formula & space group & system & method & result & measured \\
\hline
InAsO4 & No. 20 & - & HSE06+BSE & binding energy of the lowest direct exciton 0.752 eV; refractive index at 589 nm with excitons 1.874 & - \\
CdRb2O2 & No. 139 & - & HSE06+BSE & binding energy of the lowest direct exciton 1.330 eV; energy of the lowest bright exciton 2.329 eV & - \\
Rb2AgAsF6 & Fm-3m & - & G0W0+BSE & binding energy of the lowest direct exciton 1.794 eV; energy of the lowest bright exciton 4.312 eV; refractive index at 589 nm with excitons 1.760 & - \\
ordered Ba0.5Ca0.5WO4 & No. 119 & - & HSE06+BSE & binding energy of the lowest direct exciton 2.074 eV; energy of the lowest bright exciton 4.524 eV; refractive index at 589 nm with excitons 1.856 & - \\
γ-TaNO & - & - & HSE06+BSE & binding energy of the lowest direct exciton 0.304 eV; energy of the lowest bright exciton 3.337 eV; refractive index at 589 nm with excitons 2.762 & - \\
CdKRbO2 & No. 107 & - & HSE06+BSE & binding energy of the lowest direct exciton 1.327 eV; energy of the lowest bright exciton 2.288 eV & - \\
orthorhombic tridymite (SiO2) & No. 20 & +2% isotropic strain within the (100) plane & HSE06+BSE & binding energy of the lowest direct exciton 1.396 eV; refractive index at 589 nm with excitons 1.523 & unstrained SiO2 (amorphous, fused quartz): refractive index 1.46 (visible); unstrained SiO2 (α-quartz, P3121): exciton binding energy 0.6 eV (single crystal, approximate, absorption edge minus first exciton peak) \\
NaH3N3C3O3Cl & R3m & -2.25% biaxial strain in the (0001) plane & G0W0+BSE & binding energy of the lowest direct exciton 3.670 eV; refractive index at 589 nm with excitons 1.562 & - \\